Computed values

## reaction Mo((CH3)3CN)(N(CH3)2)2* → Mo((CH3)3CN)(N(CH3)2)* + N(CH3)2* on Mo(110)
RPBE//rev-vdW-DF2 results
activation barrier relative to the adsorbed reactant: 0.90 eV

## Ru(EtCp)2 adsorbed on β-Si3N4(0001) with 6.0 F and 6.0 NH per nm², coverage 0.67 per nm², intact
RPBE-D3//r2SCAN+rVV10 results
remark: not checked against measurements
ΔE_ads (negative means binding): -0.68 eV